According to PBE+D3(BJ), MgSnO2 (P21/m) has an average of the 4 shortest interatomic distances from the Mg site of 2.010 Å.
At the DFT-PBEsol level, Mg5CdO6 (Cm) shows an average of the 4 shortest interatomic distances from the Mg site of 1.987 Å.